Simulation summary

At the ωB97X-D3(BJ) level, gaseous AcOH⁺ (doublet, cation of: acetic acid) shows a Hirshfeld partial charge on the CH3 unit of 0.33 e, a q_Hirshfeld of the C atom not bonded to H of 0.31 e, a Hirshfeld partial charge on the OH unit of 0.24 e, a q_Hirshfeld of the O atom not bonded to H of 0.12 e, a Hirshfeld spin population on the CH3 group of 0.09 and a spin population (Hirshfeld) on the C atom with no C–H bond of 0.04.

According to ωB97X-D3(BJ), gaseous CH3OO⁻ (singlet, anion of: methylperoxyl radical) has a Hirshfeld partial charge on the CH3 unit of -0.14 e, an algebraically smallest Hirshfeld charge of an individual oxygen atom of -0.60 e and a maximum Hirshfeld atomic charge q_max(O) of -0.26 e.

According to ωB97X-D3(BJ), gaseous BuPO3H2⁻ (doublet, anion of: butylphosphonic acid) (remark: more diffuse functions might bind the anion more; the ion is at best metastable) has a Hirshfeld partial charge on the CH3 unit of -0.01 e, a least positive CH2 fragment charge (Hirshfeld) of -0.18 e, a highest sum of Hirshfeld atomic charges within one CH2 group of -0.03 e, a P partial atomic charge (Hirshfeld) of 0.30 e, a sum of Hirshfeld atomic charges within each OH group of -0.3 e and a q_Hirshfeld of the O atom not bonded to H of -0.46 e.

At the ωB97X-D3(BJ) level, gaseous MeCpH⁺ (doublet, cation of: 1-methylcyclopentadiene) shows a Hirshfeld partial charge on the CH3 unit of 0.20 e, a q_Hirshfeld of the C atom not bonded to H of 0.13 e, a least positive CH fragment charge (Hirshfeld) of 0.14 e, a highest sum of Hirshfeld atomic charges within one CH group of 0.21 e, a Hirshfeld partial charge on the CH2 unit of 0.18 e and a Hirshfeld spin population on the CH3 group of 0.08.

According to ωB97X-D3(BJ), gaseous EtCHO⁺ (doublet, cation of: propanal) has a Hirshfeld partial charge on the CH3 unit of 0.17 e, a Hirshfeld partial charge on the CH2 unit of 0.23 e, a Hirshfeld partial charge on the CH unit of 0.47 e, an O partial atomic charge (Hirshfeld) of 0.13 e, a Hirshfeld spin population on the CH3 group of 0.03 and a Hirshfeld spin population on the CH2 group of 0.14.